HSEsol gives the (001) surface of La2PtPd2 [Immm] (12.1 Å film) a calculated E_g of 0.00 eV.

r2SCAN gives orthorhombic ZrTi₂Co₃Cu₆ [No. 69] a bulk modulus K of 176 GPa.